Computed values

Compound; Case; Theory; Remark; Energy of the crystal that it was cut from relative to the bulk monoclinic (P21/c) phase [meV per cation]
a free-standing (110) film of 6 cation layers cut from tetragonal (P42/nmc) HfO2; indexed on a 3.6 × 3.6 × 5.2 Å cell, 1×2 cell, bare, held to its symmetry; one-shot HSE06 on r2SCAN+rVV10 orbitals and geometries; not checked against measurements; 155.5